Simulation summary

We ran transition-state theory on optB88-vdW//r2SCAN+rVV10 on the reaction [C2H5O]* + HfCl4 → Cl* + [C2H5O]HfCl3 at a full inhibitor layer of ethanol (bound by EtOH + OH* → C2H5O* + H2O; 4.1 per nm²), less one molecule per cell, on amorphous TiO2 with 4.1 OH per nm² (1.46 nm² cell, gas at 10 Pa) (remark: not checked against measurements; a higher saddle may lie on the way; in the adsorbed product the ligand only bridges to the surface; no saddle was found; one patch of a glass that a learned potential made; the product can fall back, so it assumes a further step that takes 1 s; the products lie above the transition state; with estimated vibrations) and found that its log10 of the net turnover frequency in s⁻¹ at 150 °C, neglecting competing reactions is -2.0, its log10 of the net turnover frequency in s⁻¹ at 250 °C, neglecting competing reactions is 1.2 and its log10 of the net turnover frequency in s⁻¹ at 350 °C, neglecting competing reactions is 3.8.
When the reaction [C4H9O3P]H* + Ru(EtCp)(dmpd) → [C4H9O3P]Ru(EtCp)* + Hdmpd (Ru(EtCp)(dmpd) = (2,4-dimethylpentadienyl)(ethylcyclopentadienyl)ruthenium) at a full inhibitor layer of butylphosphonic acid (bound by BuPO3H2 + OH* → PC4H10O3* + H2O; 0.7 per nm²) on methylated amorphous SiO2 (a model of SiOCH), with 2.8 Si-CH3 and 1.4 OH per nm² (1.45 nm² cell, gas at 10 Pa) is calculated with transition-state theory on optB88-vdW//r2SCAN+rVV10 (remark: not checked against measurements; from a constrained structure, not a true saddle; one patch of a glass that a learned potential made; the slab may have a lower form; the top may be a constrained point on the way into the layer; with estimated vibrations), the log10 of the net turnover frequency in s⁻¹ at 150 °C, neglecting competing reactions is -8.8, the log10 of the net turnover frequency in s⁻¹ at 250 °C, neglecting competing reactions is -7.4 and the log10 of the net turnover frequency in s⁻¹ at 350 °C, neglecting competing reactions is -6.4.
We ran transition-state theory on rev-vdW-DF2//r2SCAN+rVV10 on the reaction O-H* + MoCl5 → O-MoCl4* + HCl at a full inhibitor layer of bis(dimethylamino)dimethylsilane (bound by SiMe2(NMe2)2 + H* → SiC4H12N* + C2H7N; 1.8 per nm²), less one molecule per cell, on amorphous Al$_2$O$_3$ film surface with an areal OH density of 7.2/nm² (surface cell area 1.11 nm², p = 10 Pa) (remark: not checked against measurements; one patch of a glass that a learned potential made; the slab has a lower form; with estimated vibrations) and found that its log10 of the net turnover frequency in s⁻¹ at 250 °C, neglecting competing reactions is 4.1, its log10 of the net turnover frequency in s⁻¹ at 400 °C, neglecting competing reactions is 4.1 and its log10 of the net turnover frequency in s⁻¹ at 550 °C, neglecting competing reactions is 4.0.
We ran transition-state theory on optB88-vdW//r2SCAN+rVV10 on the reaction N-H* + Hf(MeCp)2Me(OMe) → N-Hf(MeCp)2Me* + MeOH (Hf(MeCp)2Me(OMe) = methoxo(methyl)bis(methylcyclopentadienyl)hafnium) on a-Si$_3$N$_4$ slab terminated by NH$_2$ (4.3 nm⁻²) and NH (4.3 nm⁻²) (surface cell area 1.16 nm², p = 10 Pa) (remark: r2SCAN+rVV10 missed its lab check on sticking probabilities; its edge-sharing tetrahedra may be unusually reactive; one patch of a glass that a learned potential made; the slab has a lower form) and found that its log10 of the net turnover frequency in s⁻¹ at 150 °C, neglecting competing reactions is -2.6, its log10 of the net turnover frequency in s⁻¹ at 250 °C, neglecting competing reactions is -3.0, its log10 of the net turnover frequency in s⁻¹ at 350 °C, neglecting competing reactions is -3.4 and its log10 of the net turnover frequency in s⁻¹ at 450 °C, neglecting competing reactions is -3.6.
When the reaction MoCl5 → MoCl4* + Cl* at a full inhibitor layer of benzenethiol (bound by PhSH → C6H5* + S* + ½ H2; 2.0 per nm²), less one molecule per cell, on W (110), bare (surface cell area 1.48 nm², p = 10 Pa) is calculated with transition-state theory on rev-vdW-DF2//r2SCAN+rVV10 (remark: not checked against measurements; from a constrained structure, not a true saddle; with estimated vibrations), the log10 of the net turnover frequency in s⁻¹ at 250 °C, neglecting competing reactions is 4.1, the log10 of the net turnover frequency in s⁻¹ at 400 °C, neglecting competing reactions is 4.1 and the log10 of the net turnover frequency in s⁻¹ at 550 °C, neglecting competing reactions is 4.0.
We ran transition-state theory on rev-vdW-DF2//r2SCAN+rVV10 on the reaction [C4H9S]* + MoO2Cl2 → Cl* + [C4H9S]MoO2Cl* at a full inhibitor layer of butanethiol (bound by BuSH → C4H9S* + ½ H2; 5.7 per nm²), less one molecule per cell, on bare Ru(0001) (1.57 nm² cell, gas at 10 Pa) (remark: not checked against measurements; from a constrained structure, not a true saddle; the adsorbed precursor is ionized, so this holds only at about one per cell; the separated products may be too high; the top may be a constrained point on the way into the layer; with estimated vibrations) and found that its log10 of the net turnover frequency in s⁻¹ at 250 °C, neglecting competing reactions is -3.9, its log10 of the net turnover frequency in s⁻¹ at 400 °C, neglecting competing reactions is -3.2 and its log10 of the net turnover frequency in s⁻¹ at 550 °C, neglecting competing reactions is -2.6.
When the reaction [C6H5N]H* + WF6 → [C6H5N]WF5* + HF at a full inhibitor layer of aniline (bound by aniline → C6H6N* + ½ H2; 4.5 per nm²), less one molecule per cell, on bare TiN(100) surface (surface cell area 1.78 nm², p = 10 Pa) is calculated with transition-state theory on rev-vdW-DF2//r2SCAN+rVV10 (remark: not checked against measurements; from a constrained structure, not a true saddle; the adsorbed precursor is ionized, so this holds only at about one per cell; the top may be a constrained point on the way into the layer; with estimated vibrations), the log10 of the net turnover frequency in s⁻¹ at 250 °C, neglecting competing reactions is -0.7, the log10 of the net turnover frequency in s⁻¹ at 400 °C, neglecting competing reactions is -0.8 and the log10 of the net turnover frequency in s⁻¹ at 550 °C, neglecting competing reactions is -0.8.
When the reaction C3H9OSi* + H2O → C3H10OSi + OH* at a full inhibitor layer of methoxytrimethylsilane (bound by SiMe3(OMe) + H* → SiC3H9* + CH4O; 2.5 per nm²) on amorphous HfO2 with 6.7 OH per nm² (1.19 nm² cell, gas at 10 Pa) is calculated with transition-state theory on rev-vdW-DF2//r2SCAN+rVV10 (remark: r2SCAN+rVV10 missed its lab check on layers' densities and losses; one patch of a glass that a learned potential made), the log10 of the net turnover frequency in s⁻¹ at 150 °C, neglecting competing reactions is -0.9, the log10 of the net turnover frequency in s⁻¹ at 250 °C, neglecting competing reactions is -0.7, the log10 of the net turnover frequency in s⁻¹ at 350 °C, neglecting competing reactions is -0.5 and the log10 of the net turnover frequency in s⁻¹ at 450 °C, neglecting competing reactions is -0.4.
When the reaction Hf(OtBu)4 → Hf(OtBu)3* + OtBu* (Hf(OtBu)4 = tetrakis(tert-butoxo)hafnium) on bare Pt(111) (1.67 nm² cell, gas at 10 Pa) is calculated with transition-state theory on optB88-vdW//r2SCAN+rVV10 (remark: r2SCAN+rVV10 missed its lab check on sticking probabilities; its electronic state is in doubt; the product can fall back, so it assumes a further step that takes 1 s; the saddle may be that of another motion; with estimated vibrations), the log10 of the net turnover frequency in s⁻¹ at 150 °C, neglecting competing reactions is -0.3, the log10 of the net turnover frequency in s⁻¹ at 250 °C, neglecting competing reactions is -0.4, the log10 of the net turnover frequency in s⁻¹ at 350 °C, neglecting competing reactions is -0.5 and the log10 of the net turnover frequency in s⁻¹ at 450 °C, neglecting competing reactions is -2.5.
We ran transition-state theory on rev-vdW-DF2//r2SCAN+rVV10 on the reaction Si-H* + Ru(EtCp)2 → Si-Ru(EtCp)* + EtCpH (Ru(EtCp)2 = bis(ethylcyclopentadienyl)ruthenium) at a full inhibitor layer of butylphosphonic acid (bound by BuPO3H2 + H* → PC4H10O3* + H2; 5.1 per nm²), less one molecule per cell, on H-terminated Si(100)-(2×1), one H per surface dimer atom (surface cell area 1.18 nm², p = 10 Pa) (remark: not checked against measurements; a structure isn't fully relaxed; a surface atom is drawn up, over an unknown barrier; from a constrained structure, not a true saddle; its electronic state is in doubt; other bonds change too; the final products' energy is unknown; with estimated vibrations) and found that its log10 of the net turnover frequency in s⁻¹ at 150 °C, neglecting competing reactions is -72.0, its log10 of the net turnover frequency in s⁻¹ at 250 °C, neglecting competing reactions is -58.9 and its log10 of the net turnover frequency in s⁻¹ at 350 °C, neglecting competing reactions is -49.9.
When the reaction MoO2Cl2 → MoO2Cl* + Cl* at a full inhibitor layer of trimethoxy(propyl)silane (bound by Si(nPr)(OMe)3 → SiC5H13O2* + CH3O*; 1.3 per nm²), less one molecule per cell, on bare C54-TiSi2(001) (1.57 nm² cell, gas at 10 Pa) is calculated with transition-state theory on optB88-vdW//r2SCAN+rVV10 (remark: not checked against measurements; an upper limit; other bonds change too; the inhibitors move aside, over an unknown barrier; the slab has a lower form; with estimated vibrations), the log10 of the net turnover frequency in s⁻¹ at 250 °C, neglecting competing reactions is 4.2, the log10 of the net turnover frequency in s⁻¹ at 400 °C, neglecting competing reactions is 4.2 and the log10 of the net turnover frequency in s⁻¹ at 550 °C, neglecting competing reactions is 4.1.
We ran transition-state theory on optB88-vdW//r2SCAN+rVV10 on the reaction O-H* + HfCl4 → O-HfCl3* + HCl at a full inhibitor layer of (dimethylamino)trimethylsilane (bound by SiMe3(NMe2) + H* → SiC3H9* + C2H7N; 3.9 per nm²), less one molecule per cell, on amorphous Ta$_2$O$_5$ film surface with an areal OH density of 4.7/nm² (surface cell area 1.27 nm², p = 10 Pa) (remark: not checked against measurements; one patch of a glass that a learned potential made; the slab has a lower form; with estimated vibrations) and found that its log10 of the net turnover frequency in s⁻¹ at 150 °C, neglecting competing reactions is -1.4, its log10 of the net turnover frequency in s⁻¹ at 250 °C, neglecting competing reactions is -1.3 and its log10 of the net turnover frequency in s⁻¹ at 350 °C, neglecting competing reactions is -1.1.
When the reaction Ru(PhEt)(Et-chd) → Ru(PhEt)* + Et-chd (Ru(PhEt)(Et-chd) = (1-ethyl-1,4-cyclohexadiene)(ethylbenzene)ruthenium) on Cu$_2$O(100) slab with 5.6 bridge-bonded OH per nm² (native Cu oxide model) (surface cell area 1.43 nm², p = 10 Pa) is calculated with transition-state theory on rev-vdW-DF2//r2SCAN+rVV10 (remark: this method missed its lab check on sticking probabilities; a higher saddle may lie on the way; a lower path may exist; crowded by its periodic images; with estimated vibrations), the log10 of the net turnover frequency in s⁻¹ at 150 °C, neglecting competing reactions is -22.2, the log10 of the net turnover frequency in s⁻¹ at 250 °C, neglecting competing reactions is -18.5, the log10 of the net turnover frequency in s⁻¹ at 350 °C, neglecting competing reactions is -15.9 and the log10 of the net turnover frequency in s⁻¹ at 450 °C, neglecting competing reactions is -14.1.
When the reaction Hf(OiPr)4 → Hf(OiPr)3* + OiPr* (Hf(OiPr)4 = tetraisopropoxohafnium) on amorphous MoO$_3$ with an OH density of 4.1 nm⁻², as a model of native Mo oxide (surface cell area 1.46 nm², p = 10 Pa) is calculated with transition-state theory on HSE06-D3(BJ)//r2SCAN+rVV10 (remark: r2SCAN+rVV10 missed its lab check on sticking probabilities; crowded by its periodic images; from a constrained structure, not a true saddle; includes a rearrangement of the surface; one patch of a glass that a learned potential made; the product can fall back, so it assumes a further step that takes 1 s; with estimated vibrations), the log10 of the net turnover frequency in s⁻¹ at 150 °C, neglecting competing reactions is -0.3, the log10 of the net turnover frequency in s⁻¹ at 250 °C, neglecting competing reactions is -1.3, the log10 of the net turnover frequency in s⁻¹ at 350 °C, neglecting competing reactions is -3.9 and the log10 of the net turnover frequency in s⁻¹ at 450 °C, neglecting competing reactions is -5.8.